formula  symmetry  case  method  remark  substitutional energy [eV]
Hf₂TiN₃  P2/m, monoclinic  C_N center (site 4 of 4), 1 out of 12  MACE-MPA-0 (machine-learned potential)  -  1.4
monoclinic niobium ditelluride  -  In_Nb center (site 1 of 2), 1 out of 9  PBE+D3(BJ)  -  2.6
TiRu₃O₈  Cmmm, orthorhombic  Cl_O center (site 3 of 3), 1 out of 16  PBE  doubtful: it includes the strain energy of another functional's geometry  2.4
SnGe₄SeTe₄  Cm, monoclinic  P_Te center (site 4 of 4), 1 out of 12  LDA  doubtful: it includes the strain energy of another functional's geometry  0.4
orthorhombic calcium chloride  Pnnm, orthorhombic  Se_Cl center, 1 out of 16  PBEsol  -  3.2
TiN (titanium nitride)  -  Se_N center, 1 out of 16  PBEsol  -  5.2
GeSi₆  Cm, monoclinic  Sb_Ge center (site 2 of 2), 1 out of 6  PBEsol  doubtful: it relaxed to a cell whose proportions differ from the given one's by over 8%  1.1
InGa₂P₂As  P3m1, trigonal  N_P center (next to 4 Ga), 1 out of 8  SevenNet-l3i5 (machine-learned potential)  -  1.9
Hf3ZrO8  I-42m  Ti substituting for Hf (site 1 of 2), 1 in 6  MACE-MPA-0 (machine-learned potential)  -  1.6
Ti₂GaAs₃  P6̄m2, hexagonal  Cd_Ga center, 1 out of 4  PBE  -  -0.2
Sn3GeO8  Immm  As substituting for O (site 3 of 3), 1 in 16  PBEsol  doubtful  6.3
GaN  P63mc  Mn substituting for Ga, under +4.5% of biaxial strain in the (0001) plane, 1 in 18  MACE-MPA-0 (machine-learned potential)  -  1.1
MnB2  P6/mmm  Hf substituting for Mn, 1 in 8  LAK  doubtful: it includes the strain energy of another functional's geometry  -1.3
CdInAlO4  R3m  Pb substituting for Al, 1 in 4  r²SCAN  doubtful: it includes the strain energy of another functional's geometry  6.2
LaAl₂Ge₂  P3̄m1, trigonal  Ba_La center, 1 out of 6  PET-OMat-S (machine-learned potential)  -  0.8
Ru₈CuAl₇  I4/mmm, tetragonal  Zn_Al center (site 2 of 3), 1 out of 14  optB86b-vdW  doubtful: it includes the strain energy of another functional's geometry  1.7
marcasite-type RuSb2  Pnnm  Pb substituting for Sb, 1 in 16  PBEsol  -  1.2
SnSi5C6  Cm  Sb substituting for Sn, 1 in 4  SevenNet-l3i5+D3(BJ) (machine-learned potential)  -  0.2
SrAlSi  P6̄m2, hexagonal  Sb_Si center, 1 out of 8  PBE  -  0.2
Ge3Si7  R3m  As substituting for Ge (site 2 of 3), 1 in 9  MS2  doubtful: it includes the strain energy of another functional's geometry  0.7
AgCuGa₂Se₄  I4̄, tetragonal  Zn_Ag center, 1 out of 4  MACE-MPA-0 (machine-learned potential)  -  -0.6
MgZnSnGeO6  R3  Al substituting for Zn, 1 in 4  optB88-vdW  doubtful: it includes the strain energy of another functional's geometry  -2.4
ordered Ge₀.₆₂₅Si₀.₃₇₅  P3m1, trigonal  B_Si center (site 3 of 3), 1 out of 12  PBE  -  1.0
Li₂MgBi  P4/mmm, tetragonal  In_Bi center, 1 out of 8  PET-OMat-S (machine-learned potential)  -  0.6